Zn5SSe4 (space group I-4), Te substituting for Se, 1 in 16 by WC (remark: doubtful: it includes the strain energy of another functional's geometry) -> substitution energy 0.81 eV
Pb3 S2 Te1 (space group P-1), Sb dopant on a Te site, site fraction 1/4 by SCAN+rVV10 (remark: doubtful: it includes the strain energy of another functional's geometry) -> substitution energy 1.31 eV
Hf4 Nb1 S10 (space group C2/m), Cl dopant on a S site (site 3 of 5), site fraction 1/30 by r2SCAN+D3(BJ)-ATM (remark: doubtful: the cells may differ in a second way, such as a distortion that only some of them made, so their differences needn't come from the stated change) -> substitution energy -0.46 eV
In2 N8 Sc3 Y3 (space group R-3m), C dopant on a N site (site 3 of 4), site fraction 1/24 by r2SCAN+D3(BJ)-ATM -> substitution energy 3.57 eV
Ga2 In1 La4 (space group R-3m), Si dopant on an In site, site fraction 1/4 by r²SCAN -> substitution energy -0.15 eV
C6 Nb1 Si3 Ta2 (space group P3m1), Ge dopant on a C site (site 6 of 6), site fraction 1/24 by GGA-PBEsol -> substitution energy 2.68 eV
Nb4 S2 Se2 Ta1 (space group C2/m), P dopant on a S site, site fraction 1/6 by GGA-PBEsol -> substitution energy 0.14 eV
calcium titanate-type MgAl2O4, Sn dopant on a Mg site, site fraction 1/6 by GGA-PBEsol -> substitution energy 6.02 eV
CdSe (space group Fm-3m), As substituting for Cd, 1 in 16 by MACE-MPA-0 (machine-learned potential) -> substitution energy 0.89 eV
Au2 Cu1 Pd5 (space group Pbam), Ni dopant on a Pd site (site 3 of 3), site fraction 1/20 by HSE (remark: doubtful) -> substitution energy -0.30 eV
Cu1 Ni1 Pd6 (space group P4/mmm), Al dopant on a Ni site, site fraction 1/4 by r2SCAN+rVV10 (remark: doubtful: it includes the strain energy of another functional's geometry) -> substitution energy -2.57 eV
Ag1 Al1 O2 (space group P63/mmc), B dopant on an Al site, site fraction 1/8 by GGA-PBEsol -> substitution energy 4.05 eV
Ba2Pt3AuGa4 (space group P-4m2), Al substituting for Pt (4-fold site), 1 in 12 by HSE (remark: doubtful) -> substitution energy 1.03 eV
Y2Ni4Ge3Si (space group P-4m2), Pt substituting for Ni (site 2 of 3), 1 in 16 by r²SCAN -> substitution energy -0.67 eV
Al1 Au2 Sc1 (space group Fm-3m), Pb dopant on an Al site, site fraction 1/8 by r2SCAN+rVV10 -> substitution energy 0.91 eV
gahnite (ZnAl2O4), Se dopant on an Al site, site fraction 1/16 by optB88-vdW (remark: doubtful: it includes the strain energy of another functional's geometry) -> substitution energy 10.23 eV
D022 TaAl3 (space group I4/mmm), Ag substituting for Al (site 1 of 2), 1 in 27 by HSE -> substitution energy 1.45 eV
Ag1 Cu2 P1 S4 (space group I-42m), Cd dopant on a Cu site, site fraction 1/8 by GGA-PBEsol -> substitution energy 1.01 eV
In2 Pd3 Zn1 (space group P4/mmm), Pt dopant on a Pd site (next to 4 In, 6 Pd and 4 Zn), site fraction 1/12 by HSE (remark: doubtful: it includes the strain energy of another functional's geometry) -> substitution energy 0.11 eV
Ge1 P3 Te4 Y8 (space group R-3m), I dopant on a Te site (site 1 of 2), site fraction 1/8 by GGA-PBEsol -> substitution energy 0.66 eV
ScCuOS (space group R-3m), N substituting for O, 1 in 8 by r²SCAN -> substitution energy 3.93 eV
chalcopyrite ZnSnP2, Hf dopant on a Zn site, site fraction 1/8 by r2SCAN+D3(BJ)-ATM -> substitution energy 1.01 eV
1T-TiS2, Ru dopant on a Ti site, site fraction 1/9 by r2SCAN+rVV10 -> substitution energy 3.83 eV
Ag1 Mg4 Sc3 (space group P4/mmm), Cd dopant on a Sc site (14-fold site), site fraction 1/12 by r²SCAN -> substitution energy -0.12 eV
Cu3 Ge1 (space group P63/mmc), Ag dopant on a Cu site, site fraction 1/18 by HSE -> substitution energy 0.54 eV
tetragonal SrTiO3 (space group I4/mcm), Rh dopant on a Ti site, site fraction 1/8 by r²SCAN (remark: doubtful: two programs disagree under PBEsol) -> substitution energy 8.02 eV
Fe2 Ge1 La2 Si1 (space group P4mm), Ga dopant on a Si site, site fraction 1/4 by HSE (remark: doubtful: it includes the strain energy of another functional's geometry) -> substitution energy 1.07 eV
MoSSe (space group P3m1), Bi substituting for Se (site 3 of 3), 1 in 12 by rev-vdW-DF2 -> substitution energy 2.12 eV
Ag1 Cu3 Ni8 Sn4 (space group P4/mmm), As dopant on a Sn site (next to 4 Ag, 2 Cu and 8 Ni), site fraction 1/8 by r²SCAN -> substitution energy 0.23 eV
Ti2As (space group Pnma), Ga substituting for As, 1 in 8 by r2SCAN+SOC -> substitution energy 1.87 eV
LiBC4N4 (space group P-43m), Ge substituting for B, 1 in 4 by HSE (remark: doubtful: it includes the strain energy of another functional's geometry) -> substitution energy 5.33 eV
As2 Ga7 P1 Sb4 (space group Cm), Si dopant on an As site (site 2 of 2), site fraction 1/6 by SOGGA (remark: doubtful: it includes the strain energy of another functional's geometry) -> substitution energy 0.89 eV